{"compound": "Mo(110) with one threefold-site O atom per two top-layer Mo atoms (2×1 periodicity)", "system": "P atom (in C4H10O3P; bonded to 3 O and C) of reacted BuPO3H2 (split into C4H10O3P (on Mo) and H (on O)), coverage 0.55 × 10¹⁴ cm⁻²", "method": "r2SCAN+rVV10", "remark": "other products may be lower", "P-O bond length (min) [Å]": 1.53, "largest bonded P–O distance [Å]": 1.57, "internuclear distance of the phosphorus-carbon bond [Å]": 1.77, "vertical position with respect to the top non-H surface atom prior to adsorption [Å]": 1.7}